Simulation summary

## amorphous Si3N4 with 4.3 NH2 and 4.3 NH per nm², reaction NH2* + benzotriazole → C6H4N3* + NH3, 1.16 nm² cell, gas at 10 Pa
transition-state theory on optB88-vdW//r²SCAN+rVV10 results
remark: r2SCAN+rVV10 missed its lab check on sticking probabilities; its edge-sharing tetrahedra may be unusually reactive; one patch of a glass that a learned potential made; the saddle may be that of another motion; the slab has a lower form
log10 of the net rate per site in s⁻¹ at 150 °C, for this reaction in the absence of competing ones: -1.1
log10 of the net rate per site in s⁻¹ at 250 °C, for this reaction in the absence of competing ones: -0.6
log10 of the net rate per site in s⁻¹ at 350 °C, for this reaction in the absence of competing ones: -0.5
log10 of the net rate per site in s⁻¹ at 450 °C, for this reaction in the absence of competing ones: -0.5